Calculated properties

amorphous InGaZnO4, O atom (bonded to 1 In, 1 Ga and 1 Zn; 2.82 Å from the defect) at interstitial H (charge +1; as a hydroxyl; nearest metals In at 2.5 Å, In at 2.7 Å, In at 2.7 Å, Ga at 2.7 Å and Ga at 2.8 Å) by r2SCAN (remark: such values missed their lab check; a learned potential made the glass) → ¹⁷O QCC (C_Q) 4.36 MHz, quadrupolar asymmetry parameter ηQ 0.74